Simulation summary

[DFT-HSE06] tetragonal Al2SbAs (P-4m2, tetragonal), Na_{Al}, ordered alloy (remark: this charge state isn't settled): dNN(Na–As) at q = +1 = 2.65 angstrom, magnitude of the Na displacement from its lattice site for defect charge +1 = 1.04 angstrom